First-principles data

Compound; Space group; System; Functional; Remark; Result
Mo2W (010); Fmmm, no. 69; 6.7 Å thick film; GGA-PBEsol; -; density of states within about 0.2 eV of the Fermi level 0.896 states/eV per atom
W2Hf2C3; R-3m, no. 166; neutral vacant carbon site (Va_C) (next to 3 Hf and 3 W), calculated in a cell of 28 atoms; GGA-PBE; -; density of states within about 0.4 eV of the Fermi level 0.511 states/eV per atom
Bi2Sb2Se3Te3; -; chlorine incorporated on the tellurium sublattice (Cl_Te) (site 2 of 3) in a sheet, sublattice concentration 1/6; GGA-PBE; doubtful; "net spin moment of the cell 0.332 μB; largest spin moment on one atom 0.077 μB"
Sb2SeTe2; R3m, no. 160; atomically thin sheet, 1-layer; LAK; doubtful; ionization energy 4.82 eV
ZrHf2Se6; P-3m1, no. 164; neutral vacant selenium site (Va_Se) (site 3 of 3), calculated in a cell of 36 atoms; PBE+D3(BJ); doubtful: the moment doesn't fit the electron count, so bands are partly filled on this k-mesh; "net spin moment of the cell 1.642 μB; largest spin moment on one atom 0.190 μB"
Ga2Al2Se3S; P3m1; Cl substituting for S (site 1 of 2), 25% Cl; optB88-vdW; -; calculated gap between filled and empty levels 0.000 eV
γ-TiAl; P4/mmm; (110) surface, 4.0 Å film; WC; doubtful: it includes the strain energy of another functional's geometry; surface energy 1.85 J/m²
Mg4AsBrCl4; Amm2, no. 38; -; r2SCAN meta-GGA; -; electron effective mass 0.31 electron masses